crystal  symmetry  functional  formation energy [eV/atom]
Zr3Sr2BaO9  P4/mmm, no. 123  DFT (PBE)  -3.27
Mo4SSeTe6  P3m1, no. 156  DFT (LDA)  -0.44